First-principles data

Calculations on a W interstitial in monoclinic hafnium(IV) oxide (charge -3, spin 1/2, about C1 symmetry, nucleus: Hf with 7 O at 2.10 to 2.27 Å and 1 W at 2.57 Å, 2.57 Å from the atom with the most spin) with PBEsol on HSE06 geometries (remark: this charge is never the stable one) yield a net spin on the atom (in its Voronoi cell) of 0.148 electrons.
Calculations on Bi adatom on free-standing single-layer 1T-PtSe₂ with a V_Pt monovacancy with r²SCAN+rVV10 (remark: this method missed its lab check; a much deeper state that heals the lattice may be missing) yield a binding energy (at its deepest site, against the free atom, positive if bound) of 3.41 eV, an energy relative to bulk Bi (at its deepest site) of -0.86 eV and an energy relative to an adatom on the pristine sheet (at its deepest site) of -2.63 eV.